Simulation summary

A neutral missing strontium atom (VSr) in Sr2MnS2F2 in P-4m2 (supercell of 28 atoms) was studied in hybrid DFT (HSE06), where its theoretical maximum gap around the Fermi energy equals 2.007 eV and its theoretical gap between the highest occupied and lowest unoccupied levels equals 0.000 eV.
Within r2SCAN+rVV10, a titanium-for-tungsten substitution (TiW) (site 2 of 7) in W13Cr3 in Amm2 (sublattice concentration 1/26) is found to have a density of electronic states g(E) within roughly 0.4 eV on either side of the Fermi level of 0.463 states/eV per atom.
Within hybrid DFT (HSE06), KNaTlPO4 in I-4 is found to have a theoretical bandgap energy of 4.9 eV.
Within OFR2, a neutral missing arsenic atom (VAs) (site 2 of 2) in Ga5NAs4 in Imm2 (30-atom simulation cell, with respect to the elemental phases) (remark: doubtful: it includes the strain energy of another functional's geometry) is found to have an energy of formation of 2.9 eV.
Within r2SCAN+rVV10, a phosphorus-for-sulfur substitution (PS) (site 6 of 7) in GeSb4S7 in P21/m (sublattice concentration 1/28) is found to have a highest spin moment of any atom of 0.181 μ_B.
As substituting for Se in Hg3Se2Cl2 in I213 (1 in 8) was studied in hybrid DFT (HSE06), where its theoretical gap between the highest occupied and lowest unoccupied levels equals 1.161 eV, its net spin magnetization integrated over the cell equals 1 μ_B and its highest spin moment of any atom equals 0.270 μ_B.
Within DFT (r2SCAN), a gallium-for-tin substitution (GaSn) in ZrSnS3Se in Imm2 (sublattice concentration 1/4) is found to have a lattice parameter a of 7.119 angstrom, a b-axis length of 7.632 angstrom, a cell parameter along the c axis of 10.84 angstrom, a mean distance between the dopant and its 6 nearest neighbours of 2.605 angstrom and a change in cell volume per atom of -0.852 %.
Rb2LiCdF6 in Fm-3m was studied in DFT (LDA), where its density of electronic states g(E) within roughly 0.4 eV on either side of the Fermi level equals 0.523 states/eV per atom.
A nitrogen-for-oxygen substitution (NO) (next to 2 H) in H2FePO5 in C2/c (10% N doping) was studied in r2SCAN+rVV10 (remark: not the ground state), where its theoretical gap between the highest occupied and lowest unoccupied levels equals 0.168 eV.
Within hybrid DFT (HSE06), a germanium-for-copper substitution (GeCu) in 3R-ScCuO2 (sublattice concentration 1/7) (remark: doubtful: it includes the strain energy of another functional's geometry) is found to have a substitution energy E_sub of 2.2 eV.
Within DFT-PBEsol, a (110)-oriented film of CrRuIrGa (thickness ~10 Å, Mn replacing the outermost Cr atoms) is found to have a density of electronic states g(E) within roughly 0.2 eV on either side of the Fermi level of 0.988 states/eV per atom, a spin polarisation in the vicinity of the Fermi level of 45.38 % and a highest spin moment of any atom of 3.310 μ_B.
Within DFT-PBEsol, Ti2VSi3 in Amm2 is found to have a wavenumber of the lowest-lying optical phonon at the Brillouin zone centre (negative if imaginary) of 152.7 1/cm.